Calculated properties

* cubic BaF₂ (Fm-3m): DD-r2SCANH with spin-orbit coupling calculated band gap 11.74 eV; vs experimental value: band gap 10.59 eV (fluorite, low temperature)
* CuF3 (R-3c): r2SCAN+rVV10 magnetic moment 0.00 μB per atom